Computed values

Formula	Symmetry	Case	Theory	Strain-induced change in total energy [meV per atom]	Average in-plane normal stress (+ tensile, − compressive) [GPa]
As1 B2 N1	P4̄m2, No. 115	ε_biax = +0.5% in the (001) plane	r²SCAN	0.663	2.216